tetragonal BaRuAs (P4/nmm, no. 129) ((001)-plane biaxial strain: +1%) was studied in r²SCAN (remark: without LO-TO splitting), where its top optical phonon equals 259 cm⁻¹.